Q: What does DFT (r2SCAN) give for the P_Ge–P_Ge pair in germanium-I (at the measured lattice, charge 0, D3d symmetry, local vibrational mode: the 2nd highest of 2, shared by the defect's P and P, 2-fold degenerate) (remark: a nearby empty level may soften the modes too much; the cell may be too small; may depend on the cell's size and k-points)?
A: The harmonic vibrational wavenumber is 352 cm-1.

Q: What does DFT (r2SCAN) give for an O atom (bonded to 2 Ga and 1 Zn; 3.99 Å from the defect) at an O vacancy (charge +2; the missing O was bonded to 2 Ga and 2 Zn; nearest metals Ga at 1.8 Å, Ga at 2.0 Å, Zn at 2.1 Å, Zn at 2.6 Å and Zn at 3.4 Å) in a-Ga-Zn-O (cation ratio Ga:Zn = 1:1) (remark: not checked against measurements; a learned potential made the glass; without the cell's charged background, about 0.2 eV higher per unit of positive charge; with the core hole its sign may differ)?
A: The ΔEB(O 1s, initial state) with respect to the pristine-film O average is 0.10 eV and the O 1s binding energy shift without final-state effects, relative to the same atom in the absence of the defect is -0.09 eV.

Q: What does HSE06 ΔSCF on r2SCAN+rVV10 geometries give for a Cl atom (in Cl3Ti; bonded to Ti; Cl-Ti 2.27 Å) of the adsorbed product of the step TiCl4 → TiCl3* + Cl* on pristine MgO (100) facet (coverage 0.71 per nm²) (remark: its lab check passed, but had no case like this; the product may have lower forms)?
A: The Cl 2p3/2 binding energy (referenced to the vacuum level of the adsorbate-free surface, calibrated to one measured line) is 202.73 eV.

Q: What does rev-vdW-DF2 give for Al(CH3)2Cl adsorbed on Al/Co-terminated CoAl(110) precovered with 3.3 CH2CHCH2 per nm² (0.91 nm² cell) (remark: this method missed its lab check on clean surfaces; an adsorbed state may be short-lived; it may split as it lands)?
A: The adsorption energy difference from the bare surface (positive if weaker) is 0.08 eV.

Task: estimate the r2SCAN+rVV10 result for a 4-atom Re cluster on bare β-Si3N4(0001) (unreacted with the surface) (remark: this method missed its lab check; the surface is metastable, as it has a lower form; the flat form isn't level).
Answer: relative energy of the upright or heaped isomer with respect to the flat-lying isomer -0.94 eV

Task: estimate the DFT (r2SCAN) result for Ni on Si's site in Mo3Si [Pm-3n] (remark: not checked against measurements).
Answer: heat of solution of nickel (references: bulk Ni and bulk Si) 1.24 eV

Q: What does PBEsol (partly with r2SCAN force constants) + T-matrix and Boltzmann transport give for the H_i defect in zinc-blende aluminium phosphide (charge -1, no free-carrier scattering, 1e20 defects/cm³) (remark: the same calculation in r2SCAN missed its lab check on dopants that give free carriers; the defect's scattering is probably a little low; rough, as an atom is too loosely held to be harmonic)?
A: The κph at T = 200 K is 49.0 W/(m K), the κph at T = 400 K is 30.7 W/(m K) and the κph at T = 600 K is 21.9 W/(m K).

Task: estimate the DFT (r2SCAN) result for the (10-11) surface plane of vanadium disilicide (VSi2) [P6222] (C40 structure, 16.7 Å slab, relaxed in the 1×1 cell, a corrugated cut whose sides interlock by 0.03 Å, with Si outermost on both sides, for the outermost Si atom) (remark: r2SCAN probably overstates the clean faces' magnetism).
Answer: atomic displacement along the outward surface normal from the bulk-truncated position -0.11 Å, in-plane displacement from the bulk position 0.66 Å, QTAIM atomic charge -0.32 e and shortest Si-Si interatomic distance 2.35 Å

Task: estimate the LAK on r2SCAN geometries result for an O atom (bonded to 1 In and 3 Zn; 2.45 Å from the defect) at an O vacancy with one H 3.0 Å away (charge -1; as H on metal; the missing O was bonded to 1 In and 3 Zn; the metals nearest to the vacant site are Zn at 1.4 Å, Zn at 1.5 Å, In at 2.1 Å, Zn at 2.5 Å and Zn at 3.2 Å) in a-In-Zn-O (cation ratio In:Zn = 1:3) (remark: such values missed their lab check; a learned potential made the glass; it may ionize in a larger cell; metals trap two of the electrons, and in HSE06 such forms are almost never as stable as charge +1).
Answer: C_Q (e²qQ/h) of ¹⁷O -2.94 MHz

Task: estimate the ωB97M-V/SMD//B3LYP-D4 result for the aqueous cleavage of the Si-As bond of SiH2(OH)-AsH2 (a cluster model of arsenic-doped silicon) by HF with H3O⁺ (3 further explicit waters, etchant at 1 mol/L, its parts already together, associative path) (remark: this method missed its lab check).
Answer: electronic complexation energy (reactant complex minus separated reactants) -31.7 kJ/mol, Eel(TS1) − Eel(separated reactants) for Si–F bond formation with 3 H transfers -6.7 kJ/mol, electronic energy of intermediate 1 (adduct) referenced to the infinitely separated reactants -55.4 kJ/mol, electronic energy of the second saddle point (H transfer) relative to the separated-reactant asymptote -4.4 kJ/mol, electronic energy of the addition intermediate Int2 relative to the separated-reactant asymptote -44.1 kJ/mol and electronic energy ΔE of the third TS (transfer of H) measured from the isolated reactants -28.9 kJ/mol

Q: What does HSE06 on r2SCAN geometries give for a Ga atom (neighbours O at 1.84, 1.94, 2.00 and 2.06 Å; H at 1.57 Å; nearest metal Ga at 2.92 Å; 1.57 Å from the defect) at an O vacancy with one H 2.3 Å away (charge 0; as H on metal; the missing O was bonded to 1 In and 2 Ga; the metals nearest to the vacant site are Ga at 1.7 Å, Ga at 2.0 Å, In at 2.2 Å, Zn at 3.1 Å and Ga at 3.2 Å) in amorphous In-Ga-Zn oxide (In:Ga:Zn = 1:4:1) (remark: a learned potential made the glass; this form is never the stable one in HSE06)?
A: The s-channel spin population in the atom's projector augmented-wave sphere is -0.004 electrons, the on-site p spin magnetisation within the PAW radius is 0.007 electrons and the l = 2 spin population in the atom's PAW augmentation sphere is 0.010 electrons.

Q: What does r2SCAN on r2SCAN+rVV10 geometries give for the reaction P-O + H2S → P-SH + H-O of one molecule with one P-O bond in phosphosilicate glass (PSG) with P:Si = 1:8 (Si32P4O74 model) (at one 1.55 Å bond picked as typical, with the attacked P bonded to 4 O, and the leaving O to 1 P and 1 Si at an angle of 152° to the bond) (remark: not checked against measurements; the glass is a bond-switching model)?
A: The reactant complex energy with respect to the isolated molecule and the empty glass is 0.34 eV.

Q: What does LDA on r2SCAN+rVV10 geometries give for a wurtzite Al0.67Sc0.33N(0001) capacitor with short-circuited Mo(110) electrodes (8 cation planes thick, ordered alloy with zigzag chains of the rarer cation, bcc Mo strained to fit the film, abrupt single-domain model, with Al in place of the metal of the electrode's first plane at its top interface, polarized away from the top interface) (remark: not checked against measurements; an electrode reconstructed)?
A: The ΔSBH_n (top interface, relative to unmodified) is -0.32 eV.

Q: What does DFT (r2SCAN) give for wurtzite AlN with Ga on 16.7% of the cation sites and Gd on 16.7% of the cation sites (stress-free, one quasi-random Al32Ga8Gd8N48 cell, lowest unconstrained path found for polarization reversal in 48 formula units) (remark: not checked against measurements)?
A: The ferroelectric switching barrier is 65.6 meV per formula unit.

Task: estimate the DFT-PBEsol result for the band of the Ga-N stretch of NH2 bonded to Ga and Hf (mixed with the Ga-N stretch of NH bonded to Ga and Hf; Hf-N stretch of NH bonded to Ga and Hf; one mode per cell) at the reacting site after the step N-H* + HfCl4 → N-HfCl3* + HCl on GaN(10-10) with 1 ML NH2 atop surface Ga and 1 ML H atop surface N (one per site) (1.0 nm² cell) (remark: the product may have lower forms).
Answer: mean bond distance of the stretching bonds 1.973 Å

Task: estimate the DFT (r2SCAN) result for the N_B–C_B pair in h-boron nitride [P63/mmc] (at the measured lattice, charge -1, C1 symmetry, local vibrational mode: the only one, mainly a stretch of N-C) (remark: the structure may be metastable in r2SCAN; may lie within the host's longitudinal optical band).
Answer: ¹²C→¹³C isotope shift of the harmonic frequency for the defect's C atom -29.6 cm-1 and Δω_harm (¹⁴N → ¹⁵N at an N site 1.28 Å from the defect C) -17.0 cm-1

Q: What does DFT-PBEsol give for ruthenium atoms randomly occupying hafnium lattice sites in hafnium mononitride (HfN) [Fm-3m] (2.9 per 100 lattice sites, or 6% of the Hf sites) (remark: many defects may have changed form on relaxing)?
A: The atomic RMSD from ideal lattice sites is 0.12 Å and the ε_max, largest principal strain against the volume-matched perfect crystal, in any cell, ±2 pp is 0.2 %.

Task: estimate the LAK + defect scattering theory result for C on Si's site near Si on Ti's site in pentatitanium trisilicide (Ti5Si3) [P63/mcm] (replacing one 4d Ti atom) (remark: not checked against measurements; only the initial slope, as a whole at.% may add far less; probably only metastable against splitting into two defects).
Answer: average residual resistivity per at.% over crystal directions, dilute limit 113 μΩ cm per at.%

Q: What does PBEsol on rescaled r2SCAN geometries give for an unsupported (101) film with a thickness of 1.13 nm, made of ditungsten nitride (W2N) [I41/amd] (18 atomic layers, both faces W-terminated and cut 0.94 Å above the next N/W layer) (remark: functionals differ widely on its moments)?
A: The density of states at the Fermi level is 0.687 states/(eV atom).

Q: What does RPBE on r2SCAN geometries give for substitutional Ni on the Pt site at the (111) intrinsic stacking fault in platinum (Pt) [Fm-3m] (remark: not checked against measurements)?
A: The segregation energy at the site closest to the fault plane (negative = bound) is 0.049 eV and the ΔE_seg (most favorable site near the fault, negative = segregation favored) is -0.012 eV.

Q: What does LAK ΔSCF on r2SCAN geometries give for an O atom (of a hydroxyl; neighbours Ga at 1.90 Å (which has 3 O), Ga at 1.97 Å (5 O); H at 0.968 Å; 0.97 Å from the defect) at interstitial H (charge -1; as a hydroxyl; nearest metals Ga at 2.4 Å, Ga at 2.5 Å, Zn at 2.8 Å, Ga at 2.9 Å and Ga at 3.0 Å) in a-Ga-Zn-O (cation ratio Ga:Zn = 5:1) (remark: a learned potential made the glass; metals trap two of the electrons; includes a lasting rearrangement of the glass; without the cell's charged background, about 0.2 eV higher per unit of positive charge)?
A: The oxygen 1s core-level binding energy minus its mean value in the film without defects is 0.98 eV.

Q: What does HSE06 (relaxed in HSE06) give for interstitial hydrogen in amorphous indium gallium zinc oxide (In:Ga:Zn = 1:3:2) (Fermi level at the conduction band minimum, against ½H2) (remark: a learned potential made the glass; the activation energy is too high, to judge by measurements)?
A: The SD over samples of E_f,min + Em,LR, q = +1 is 0.05 eV.

Q: What does hybrid DFT (HSE06) give for the Ta_Si defect in zinc-blende Si0.5Ge0.5 [F-43m] (an ordered alloy, charge 0, spin 1/2, about D2d symmetry, nucleus: Ge with 4 Si at 2.40 Å, 8.21 Å from the atom with the most spin, mean of 8 alike)?
A: The N↑ − N↓ in the atom's Voronoi cell is 0.001 electrons.

Q: What does r2SCAN+rVV10 give for a bilayer of GaSe-type GaInSe2 (Se-In-Ga-Se from the bottom) on SnSe2 sliding from AbC AbbA to AbC BccB stacking (sites lettered from the bottom, anions in capitals, strained to a common lattice) (remark: not checked against measurements)?
A: The interlayer binding energy (in AbC AbbA stacking) is 15.41 meV/Å², the sliding barrier out of AbC AbbA stacking is 16.18 meV per unit cell, the sliding barrier per area out of AbC AbbA stacking is 1.264 meV/Å^2 and the per-cell sliding energy barrier out of AbC BccB stacking is 15.48 meV per unit cell.

Task: estimate the r2SCAN+rVV10 result for a Mg atom (bonded to 7 C, and to As of the surface) of intact adsorbed MgCp2 on pristine GaAs (110) facet (coverage 0.74 per nm²) (remark: partly dissociated, with a bond stretched by over 18%).
Answer: shortest Mg–C bond length 2.34 Å, maximum bond distance r_max(Mg–C) 2.47 Å, r(Mg_ads–As_surf) 2.60 Å and z − z(top heavy atom of the adsorbate-free surface) 2.3 Å

Q: What does PBE0-D3(BJ)/SMD//B3LYP-D4 with 12 explicit outer waters give for the aqueous half-reaction [NiCl4(H2O)2]⁻ + e⁻ ⇌ [NiCl4(H2O)2]²⁻ (remark: the method's mean absolute error on like measurements is 0.19 V; a species may have a lower form)?
A: The standard electrode potential relative to the standard hydrogen electrode (SHE) is 2.21 V.

Q: What does PBEsol + non-self-consistent spin-orbit coupling on rescaled r2SCAN geometries give for an unsupported (100) film with a thickness of 2.23 nm, made of tantalum monocarbide (TaC) [Fm-3m] (10 atomic layers, 300 K, current along [001]) (remark: not checked against measurements)?
A: The width-normalised Sharvin conductance GSh/W is 25.3 G₀/nm, the conductance per unit cross-section in the ballistic limit is 0.881 ×10¹⁵ S/m², the ballistic conductance per unit area relative to bulk is 0.929 and the electrical conductivity normalized to the bulk value for the same constant relaxation time is 0.820.

Q: What does r2SCAN on HSE06 geometries give for Sn on C's site next to a vacancy of C in C [Fd-3m] (charge -1, spin 1/2, about C2h symmetry, nucleus: C with 4 C at 1.54 to 1.55 Å, 2.41 Å from the atom with the most spin, mean of 4 alike)?
A: The N↑ − N↓ in the atom's Voronoi cell is 0.014 electrons.

Task: estimate the HSE06-D3//r2SCAN+rVV10 result for Sn(NMe2)4 adsorbed on bare rutile TiO2(110) (coverage 0.87 per nm², reacted: split into SnC6H18N3 (on O and Ti) and C2H6N (on Ti), 1 Sn-N bond opened) (remark: not checked against measurements; depends on the slab's thickness; other products may be lower).
Answer: reactive adsorption energy from the gas (negative if exothermic) -3.48 eV

Q: What does rev-vdW-DF2 give for the surface reaction BH3* → BH2* + H* over Mo(321) in the presence of 1.8 adsorbed acac groups per nm² (1.67 nm² cell, acac: acetylacetonate) (remark: the layer has a lower arrangement that the search missed)?
A: The stretched B-H bond length in the TS geometry (bond breaking) is 1.70 Å, the magnitude of the TS imaginary frequency with the slab atoms held fixed is 537 cm-1, the q_Bader(ads) at the TS is -0.96 e and the zero-point energy correction to the forward activation energy is -0.06 eV.

Q: What does r2SCAN+rVV10//rev-vdW-DF2 give for adsorbed I atom on the (0001) surface of Ru precovered with 1.3 CF3C(O)CHC(O)CF3 per nm² (1.59 nm² cell, hfac: hexafluoroacetylacetonate) (remark: the same calculation in rev-vdW-DF2 missed its lab check on clean surfaces; the clean surface's cell may differ in width)?
A: The adsorption energy difference from the bare surface (positive if weaker) is -0.02 eV.

Q: What does HSE06 on r2SCAN geometries give for a Zn atom (bonded to 4 O; 3.38 Å from the defect) at interstitial H (charge -1; as H on metal; nearest metals Zn at 1.7 Å, Ga at 1.7 Å, Ga at 2.7 Å, Zn at 2.8 Å and Zn at 3.1 Å) in a-Ga-Zn-O (cation ratio Ga:Zn = 1:2) (remark: such values missed their lab check; a learned potential made the glass; usually not the lowest form at this charge; the sign means little, as η is near 1)?
A: The ⁶⁷Zn quadrupole coupling C_Q (eQV_zz/h) is -15.0 MHz.